According to r2SCAN+rVV10//rev-vdW-DF2, CH<sub>3</sub>CH(CH<sub>3</sub>)NCCH<sub>2</sub>* → CH<sub>3</sub>C(CH<sub>3</sub>)NCCH<sub>2</sub>* + H*, Al/Cu-terminated η2-CuAl(001), axes b < c < a (remark: not checked against measurements) has a reaction energy E<sub>rxn</sub>, non-interacting separate adsorbates of 0.81 eV.
According to r²SCAN, an interstitial Nb solute atom in hydrogen-containing amorphous silicon nitride (SiN:H, 20% H) (q = +1 e, Fermi level in mid-gap, arithmetic mean over the global-minimum sites of the cells) (remark: not checked against measurements; the glass is a bond-switching model) has an incorporation energy with respect to bulk Nb of 1.26 eV and a solution energy relative to a free Nb atom of -5.16 eV.